DFT results

amorphous Si3N4 with 4.3 NH2 and 4.3 NH per nm², reaction C4H11N* → C4H8 + H2N* + H* at a full inhibitor layer of butylamine (bound by BuNH2 → C4H11N*; 1.7 per nm²), 1.16 nm² cell / transition-state theory on rev-vdW-DF2//r2SCAN+rVV10 (remark: r2SCAN+rVV10 missed its lab check on layers' densities and losses; its edge-sharing tetrahedra may be unusually reactive; one patch of a glass that a learned potential made; other bonds change too; the initial surface has a lower form; the loss may only thin the layer; the slab has a lower form) / log10(net TOF / s⁻¹) at 150 °C, without competing reactions -4.4 / log10(net TOF / s⁻¹) at 250 °C, without competing reactions -1.2 / log10(net TOF / s⁻¹) at 350 °C, without competing reactions 1.1 / log10(net TOF / s⁻¹) at 450 °C, without competing reactions 2.7
added copper atom in amorphous SiOₓ at x = 1.75, charge q = +1, average of all cells / HSE06 on r2SCAN geometries (remark: not checked against measurements; the glass is a bond-switching model) / E_m for migration 10 Å away from the lowest-energy site 0.77 eV